- wurtzite GaN with Mg on 12.5% of the cation sites and compensating vacancies on 4.17% of the N sites, stress-free, one quasi-random Ga42Mg6N46 cell: r²SCAN (remark: not checked against measurements) kt² 3.0 %